Simulation summary

V3Ag4 (P6/mmm), on the lattice of V3Pd4; DFT-HSE06; calculated energy band gap 0.00 eV
SbN (#12); rev-vdW-DF2 (remark: doubtful); c-axis lattice parameter 9.318 Å
RbAlO2 (I-42d); M06-SX; calculated energy band gap 6.09 eV
AgAsN2 (#122); DFT-HSE06; shear modulus (VRH average) 57.01 GPa; VRH Young's modulus 151.4 GPa; elastic stiffness constant C11 217.7 GPa; elastic stiffness constant C12 103.2 GPa; elastic stiffness constant C13 123.8 GPa; elastic stiffness constant C33 183.8 GPa